DFT results

Formula & Space group & Functional & Remark & Energy of mixing from In4CN3 and Zr4CN3 in the Pm-3m structure [meV/atom] \\
\hline
ZrIn3CN3 & Pm-3m & DFT-LDA & doubtful: it includes the strain energy of another functional's geometry & 58.27 \\
Zr2In2CN3 & P4/mmm & PET-OMat-S (machine-learned potential) & doubtful: the cell and its end members may not have kept one structure & 82.31 \\